According to r2SCAN, oxygen-site sulfur in Nb4SrLi3O12 (Im-3, No. 204) (sublattice concentration 1/24) has a density of electronic states g(E) within roughly 0.4 eV on either side of the Fermi level of 0.165 states/eV per atom.

At the LDA level, Al4Ba (I4/mmm, No. 139) shows a density of electronic states g(E) within roughly 0.4 eV on either side of the Fermi level of 0.305 states/eV per atom.

At the r2SCAN level, gallium-site lithium in Ga2TiHf2 (P4/mbm, No. 127) (sublattice concentration 1/12) shows a density of electronic states g(E) within roughly 0.4 eV on either side of the Fermi level of 0.608 states/eV per atom, a spin polarization ratio near the Fermi energy of 5.64 %, a total magnetic moment per cell of 13.54 Bohr magnetons and a maximum local spin moment of 1.290 Bohr magnetons.

At the HSE06 level, Sn substituting for Hf in HfTe3 (P21/m) (12.5% Sn) (remark: doubtful) shows a density of electronic states g(E) within roughly 0.4 eV on either side of the Fermi level of 0.312 states/eV per atom.

According to r2SCAN, zinc-site silver (12-fold site) in Zn6BaSi2 (P4/mmm, No. 123) (sublattice concentration 1/24) (remark: doubtful) has a density of electronic states g(E) within roughly 0.4 eV on either side of the Fermi level of 0.229 states/eV per atom.

According to HSE06, HfTa2VC3 (R3m) has a density of electronic states g(E) within roughly 0.4 eV on either side of the Fermi level of 0.421 states/eV per atom.

According to SG4, Bi substituting for Si (next to 3 Co, 5 Hf and 1 Si) in Hf2CoSi2 (C2/m) (1 in 12) has a density of electronic states g(E) within roughly 0.4 eV on either side of the Fermi level of 0.579 states/eV per atom.

According to PBEsol, As substituting for Si in Zr2Si2TeSe (P4mm) (1 in 8) (remark: doubtful: it relaxed to a cell whose proportions differ from the given one's by over 8%) has a density of electronic states g(E) within roughly 0.4 eV on either side of the Fermi level of 0.267 states/eV per atom.

According to rev-vdW-DF2, Mo2STe2Se (Pm, No. 6) has a density of electronic states g(E) within roughly 0.4 eV on either side of the Fermi level of 0.351 states/eV per atom and a ΔH_mix relative to Mo2STe3 (Pm) and Mo2SSe3 (Pm) of -37.93 meV atom⁻¹.

According to PBEsol, Zn5Ag4 (I4/mmm, No. 139) has a density of electronic states g(E) within roughly 0.4 eV on either side of the Fermi level of 0.240 states/eV per atom.

According to r²SCAN+SOC, SnAg2SbTe4 (P2/m, No. 10) has a density of electronic states g(E) within roughly 0.4 eV on either side of the Fermi level of 0.285 states/eV per atom.

At the HSEsol level, SnGaRu2Sc4 (R-3m, No. 166) shows a density of electronic states g(E) within roughly 0.4 eV on either side of the Fermi level of 0.392 states/eV per atom.